{"formula": "α-Al2O3", "sg": "R-3c", "case": "Ca on Al's site next to interstitial Cu, charge +1, spin 1/2, about C1 symmetry, nucleus: Ca with 6 O at 2.06 to 2.31 Å, part of the defect, 3.86 Å from the atom with the most spin", "xc": "r²SCAN on HSE06 geometries", "quadrupole coupling eQVzz/h of ⁴³Ca [MHz]": -4.14, "net spin on the atom (in its Voronoi cell) [electrons]": 0.002}